{"compound": "rutile-type nickel fluoride", "measured": "ordered moment 2 μB (tetragonal, for Ni, 23 K)", "method": "MS-B86bl", "remark": "not the ground state", "hole conductivity effective mass (directional harmonic mean) [m_e]": 1.877, "highest spin magnetic moment among all atomic sites [Bohr magnetons]": 1.773}
{"compound": "Ca2NbN3", "space_group": "C2/c", "system": "-3% biaxial strain in the (010) plane", "method": "PBEsol", "hole conductivity effective mass (directional harmonic mean) [m_e]": 1.506, "E(ε) − E(0) [meV/atom]": 14.57, "mean in-plane stress σ∥ (positive = tensile) [GPa]": -4.970}
{"compound": "AlCu2GaSSe3", "space_group": "P1", "method": "r²SCAN", "hole conductivity effective mass (directional harmonic mean) [m_e]": 0.413}
{"compound": "C4H8N2O2Se", "space_group": "P-1", "method": "HSE06+D3", "remark": "doubtful: the cell may not be fully relaxed", "hole conductivity effective mass (directional harmonic mean) [m_e]": 3.898}
{"compound": "AsFO", "space_group": "Cc", "method": "TASK", "hole conductivity effective mass (directional harmonic mean) [m_e]": 1.788}
{"compound": "CaOF", "space_group": "C2/m", "system": "+3.6% biaxial strain in the (001) plane", "method": "PBEsol+D3(BJ)-ATM", "remark": "doubtful", "hole conductivity effective mass (directional harmonic mean) [m_e]": 7.703}
{"compound": "CaClCsO6Sr", "space_group": "R3", "method": "PBEsol", "remark": "doubtful", "hole conductivity effective mass (directional harmonic mean) [m_e]": 4.414}
{"compound": "In2Mg3N8P2Zn", "space_group": "P1", "method": "AM05", "remark": "doubtful", "hole conductivity effective mass (directional harmonic mean) [m_e]": 1.306}
{"compound": "AsHInNa", "space_group": "P63mc", "method": "PBEsol", "hole conductivity effective mass (directional harmonic mean) [m_e]": 0.528, "Voigt–Reuss–Hill shear modulus [GPa]": 19.36, "Hill Young's modulus EH [GPa]": 47.78, "C11 [GPa]": 79.25, "C12 [GPa]": 26.75}
{"compound": "Ga2S7Si2", "space_group": "C2/m", "method": "PBEsol", "hole conductivity effective mass (directional harmonic mean) [m_e]": 1.437, "Voigt–Reuss–Hill shear modulus [GPa]": 14.56, "Hill Young's modulus EH [GPa]": 40.05, "νH": 0.375, "polycrystalline longitudinal elastic wave velocity vl [km/s]": 4.945}
{"compound": "As2Li3Y", "space_group": "P-3m1", "method": "MGGAC", "hole conductivity effective mass (directional harmonic mean) [m_e]": 0.340}
{"compound": "Al2As3Ga2P", "space_group": "P3m1", "system": "ε_[0001] = +1%, uniaxial", "method": "PBEsol", "hole conductivity effective mass (directional harmonic mean) [m_e]": 0.184, "E(ε) − E(0) [meV/atom]": 0.981, "uniaxial stress σ (positive in tension) [GPa]": 1.419}